Formula & Symmetry & Method & Volume-normalised absorption cross-section of a small spherical particle in water over 400–700 nm [μm²/μm³] & Volume-normalised absorption cross-section of a small spherical particle in water over 700–1350 nm [μm²/μm³] \\
\hline
In3GaSn2 & Cmmm & r²SCAN & 5.7 & 1.9 \\
Cu4Au3Ga & Immm & r²SCAN & 23 & 1.7 \\
Ca3PdSn3Bi2 & P-62m & r2SCAN+rVV10 & 14 & 8.8 \\
Cr$_{3}$RbF$_{9}$ & P6/mmm, #191 & r2SCAN+U & 1.0 & 23 \\
GaIrRhFe & F-43m, #216 & r²SCAN & 9.4 & 4.6 \\
Rh$_{8}$Mg$_{3}$La & R3m, #160 & r²SCAN & 15 & 2.8 \\
YMg6Zn6 & Immm & r²SCAN & 8.8 & 2.8 \\
CaPdGe2 & Immm & r²SCAN & 19 & 6.0 \\
Ni$_{2}$MgY$_{3}$ & P4/mmm, #123 & r²SCAN & 23 & 8.7 \\
Rh$_{4}$YSr$_{2}$Sb$_{3}$ & P-4m2, #115 & r²SCAN & 17 & 7.4 \\
Pt2Te3Se & C2/m & r2SCAN+rVV10 & 13 & 4.0 \\
SnCaSe$_{2}$F & P4/nmm, #129 & r2SCAN+rVV10 & 9.3 & 19 \\
SnPdNiY & F-43m, #216 & r²SCAN & 24 & 6.0 \\
Bi$_{2}$LaSb & P4/mmm, #123 & r2SCAN+rVV10 & 13 & 3.5 \\
Fe3Co & Cmme & r²SCAN & 16 & 5.7 \\
MnWP$_{2}$ & P6$_{3}$/mmc, #194 & r²SCAN & 12 & 5.3 \\
Zn$_{3}$Pd$_{3}$Mg & R-3m, #166 & r²SCAN & 30 & 3.2 \\
In$_{2}$YSr & P4/mmm, #123 & r²SCAN & 18 & 5.9 \\
Zn$_{4}$Au$_{5}$Mn & P4/mmm, #123 & r²SCAN & 19 & 1.6 \\
Au$_{5}$Zr$_{3}$ & P4/mmm, #123 & r²SCAN & 14 & 5.2 \\
AlCu$_{2}$LaGe & P4/nmm, #129 & r²SCAN & 18 & 8.3 \\
AuPt$_{2}$Sr$_{5}$ & I4/mcm, #140 & r²SCAN & 35 & 7.1 \\
AlGa$_{6}$Mg$_{12}$ & R-3, #148 & r²SCAN & 5.3 & 1.5 \\
TiMoAs & P-62m & r²SCAN & 9.0 & 2.7 \\